Computed values

Q: What does LDA on r2SCAN+rVV10 geometries give for a free-standing ZrO2 slab (parent phase: tetragonal P42/nmc, orientation: (110), cation layers: 6) (NH3 adsorbed on both surfaces at 1 per 26 Å² each, indexed to lattice parameters 3.6, 3.6 and 5.2 Å) (remark: not checked against measurements; it may have no barrier to the lower form; sensitive to the arrangement of H; only metastable)?
A: The magnitude of the difference between its faces' vacuum levels is 0.04 eV.